Computed values

Q: What does DD-RSH-CAM with spin-orbit coupling give for KCd4P3 (R-3m)?
A: The calculated band gap is 0.62 eV.

Task: estimate the r²SCAN+rVV10 result for Li$_{3}$BiS$_{3}$ (Pmn2$_{1}$).
Answer: m$_{e}$* 0.31 mₑ

Q: What does r²SCAN+rVV10 give for SrS$_{7}$O$_{22}$ (P1) (remark: without LO-TO splitting)?
A: The highest phonon wavenumber at q = 0 (without LO–TO splitting) is 1502 cm^-1.

Task: estimate the r²SCAN+D4 result for Li$_{2}$BiSBr$_{3}$ (P3m1).
Answer: ρ 4.35 g/cm³

Task: estimate the r²SCAN+rVV10 result for Li$_{4}$Ge$_{4}$Te$_{3}$Se$_{3}$ (Cm).
Answer: volume per atom 22.6 Å^3/atom

Q: What does r²SCAN+rVV10 give for BaGeP$_{2}$S$_{6}$ (Pc)?
A: The lowest optical phonon frequency at Γ is 46 cm^-1, the maximum zone-center phonon frequency with LO-TO splitting is 644 cm^-1 and the mean polar phonon frequency is 111 cm^-1.

Task: estimate the PBEsol, Reuss's bound at 300 K result for Ti2MoAl (Fm-3m).
Answer: Reuss-averaged bulk modulus at 300 K (PBEsol) 156 GPa

Q: What does r2SCAN give for Cs$_{2}$AlBS$_{4}$ (P$\bar{1}$)?
A: The ρ is 2.77 g/cm³, the ΔE vs. competing phases is 67 meV atom⁻¹ and the atomization energy per atom is 4.10 eV atom⁻¹.

Task: estimate the r2SCAN result for Sb$_{16}$O$_{23}$ (P$\bar{4}$2$_{1}$m).
Answer: calculated band gap 2.36 eV

Task: estimate the HSE06 result for CsCu$_{3}$S$_{2}$ (P$\bar{3}$m1).
Answer: calculated E$_{g}$ (direct) 3.18 eV, ρ 3.71 g/cm³ and ΔE vs. competing phases -65 meV atom⁻¹

Task: estimate the r²SCAN+rVV10 result for Nb$_{3}$AsSe$_{3}$ (P6$_{3}$/m).
Answer: volume per atom 21.5 Å^3/atom

Q: What does a learned potential, at 300 K with vibrations, on a structure that the potential relaxed and DFT didn't give for Ti$_{2}$AlC MAX phase?
A: The MLIP atomic volume at 300 K with phonon contributions is 13.89 Å^3/atom.

Q: What does r²SCAN, from the Fermi surface give for Ba$_{6}$AlSi$_{5}$ (Amm2)?
A: The average plasma frequency is 1.95 eV.

Q: What does HSE06 give for Lu2ZrO5 (I-4m2)?
A: The calculated band gap is 4.52 eV.

Q: What does r²SCAN+rVV10 give for CsCuO2 (Immm)?
A: The ΔE$_{f}$ is -1.17 eV atom⁻¹.

Q: What does r²SCANh give for KPb$_{2}$SbTe$_{4}$ (C2/m)?
A: The volume per atom is 35.8 Å^3/atom.